When Ba$_{3}$SnS (R3c) is calculated with a learned potential, the energy of the lowest competing structure found in a search relative to this crystal (both relaxed with a machine-learning potential, not DFT) is -47 meV per atom.
When Rb$_{2}$Na$_{2}$Sn$_{2}$Sb$_{2}$BrCl (R3m) is calculated with a learned potential, the energy of the lowest competing structure found in a search relative to this crystal (both relaxed with a machine-learning potential, not DFT) is -12 meV per atom.